Simulation summary

[r2SCAN] Au5Pd6Mg (space group Immm): volume = 16 Å^3/atom
[r2SCAN] Sn2Cu4Ti3 (space group P-62m): G = 58.9 GPa, Young's modulus of elasticity = 153 GPa, Poisson ratio (ν) = 0.30, volumetric mass density = 7.39 g cm⁻³, bulk modulus B = 129 GPa, elastic anisotropy (universal index) = 0.16
[r2SCAN] FeLaBC (space group P4/nmm): mean La Bader volume = 19.6 Å3, mean Fe Bader volume = 13.2 Å3, mean B Bader volume = 8.8 Å3, mean C Bader volume = 16.7 Å3
[r2SCAN+U+rVV10] Mn2Tl2Cl7 (space group C2/m): average spin moment per Mn atom including induced moments = 4.5 μB
[r2SCAN] ThSrLi2F8 (space group I-4): bulk modulus = 68 GPa
[HSE06] Sr3La3ScSe8 (space group R-3m): calculated electronic band gap = 0.0 eV
[r2SCAN] Mg5La3 (space group Im-3m): reflectivity for light of wavelength 450 nm = 60 %, reflectivity for light of wavelength 550 nm = 59 %, reflectivity for light of wavelength 633 nm = 59 %, reflectivity for light of wavelength 650 nm = 59 %
[r2SCAN] Al4NiSc (space group Pmma): interband imaginary permittivity ε″ at 3 eV = 18, interband imaginary permittivity ε″ at 5 eV = 7.7
[r2SCAN] ordered Mg0.5Zn2.5Ti2 (space group P4/mmm): magnetic moment per atom = 0.0 μB per atom
[r2SCAN] ZnPtBa2 (space group Amm2): energy width ΔE of the hyperbolic window = 0.00 eV, average interband ε₂ between 800 and 2500 nm = 25
[HSE06] ordered Ga0.875Al0.125P (space group F-43m): calculated fundamental gap including spin–orbit effects = 2.23 eV
[r2SCAN] Pt2NbTi (space group P4/mmm): unscreened Drude ħω_p = 6.02 eV, unscreened plasma energy (minimum over polarisation directions) = 5.97 eV, ħω of the lowest plasmon = 13.06 eV, plasmonic quality factor −ε_1/ε_2 at 633 nm = 0.34, α_s (opaque sample) = 37 %, T_lum (film thickness 10 nm) = 19 %